DFT results

DFT (r2SCAN) predicts that cubic silicon (space group Fd-3m, No. 227) ([111] tensile deformation with full transverse and shear relaxation) has a transverse strain along [1-10] at 15% tensile strain of -1.5 %, a transverse strain along [1-10] at 17.5% tensile strain of -1.6 %, a transverse strain along [1-10] at 20% tensile strain of -1.7 % and a transverse strain along [1-10] at 22.5% tensile strain of -1.8 %.

DFT (r2SCAN) predicts that an ordered alloy with Ga substituting for 1 of 8 Al atoms in aluminum nitride (space group P63mc, No. 186) (hexagonal wurtzite, P3m1-symmetric Al7GaN8 cell with no net charge, stretched along [0001], free of lateral and shear stress) has a strain perpendicular to both the pulling direction and [2-1-10] at 1% axial extension of -0.2 %, a strain perpendicular to both the pulling direction and [2-1-10] at 2.5% axial extension of -0.4 %, a strain perpendicular to both the pulling direction and [2-1-10] at 5% axial extension of -0.8 %, a strain perpendicular to both the pulling direction and [2-1-10] at 7.5% axial extension of -1.0 %, a strain perpendicular to both the pulling direction and [2-1-10] at 10% axial extension of -1.2 % and a strain perpendicular to both the pulling direction and [2-1-10] at 12.5% axial extension of -1.3 %.